Simulation summary

[revPBE+D3(BJ)] cubic diamond (carbon), (110) surface, H-terminated 5.0 Å slab: ionization potential (IP) = 3.40 eV
[PBEsol] GaAlPSb (space group P3m1), (11-20) surface, film thickness 6.1 Å: ionization potential (IP) = 5.06 eV
[PBEsol] HfTiO4 (space group I41md), (110) surface, 7.1 Å film: ionization potential (IP) = 7.61 eV
[r²SCAN] Ca2PbO4 (calcium orthoplumbate) (space group Pbam), (010) surface, film thickness 9.7 Å: ionization potential (IP) = 5.32 eV
[PBE] beta-gallia, (100) surface, film thickness 6.0 Å: ionization potential (IP) = 7.01 eV
[PBEsol] PbCdSSe (space group R3m), (11-20) surface, 4.0 Å film: ionization potential (IP) = 5.13 eV
[HSE06@PBE] Cd2ZnTe3 (space group P3m1), (11-20) surface, film thickness 6.9 Å: ionization potential (IP) = 5.76 eV
[PBEsol] cubic dititanium carbide, (001) surface, film thickness 4.3 Å: ionization potential (IP) = 3.86 eV
[r2SCAN+D3(BJ)] Janus SnSSe (space group P3m1), ultrathin sheet, 4 layers thick (remark: doubtful): ionization potential (IP) = 5.81 eV
[PBE+D3(BJ)] GaAlN2 (space group P3m1), (11-20) surface, film thickness 9.4 Å: ionization potential (IP) = 5.85 eV
[r2SCAN+D3(BJ)] CdSe, (110) film, about 9 Å thick: ionization potential (IP) = 5.98 eV
[r²SCAN] CdSn5O6 (space group Pmm2), ultrathin sheet, 2 layers thick (remark: doubtful): ionization potential (IP) = 3.68 eV
[PBE] InGaAsSb (space group Pmm2), (100) surface, film thickness 10.9 Å: ionization potential (IP) = 4.56 eV
[PBEsol] MgZn2SeTe2 (space group Imm2), (100) surface, film thickness 6.4 Å: ionization potential (IP) = 5.35 eV
[PBEsol] SnGe4Si (space group Imm2), (010) surface, 6.2 Å film, hydrogen-capped: ionization potential (IP) = 4.47 eV
[TPSS] Ga2PAs, thin film exposing the (100) face, film thickness ca. 8 Å, Miller–Bravais indices {11-20} in the hexagonal parent, N substitution at the outermost As positions: ionization potential (IP) = 5.37 eV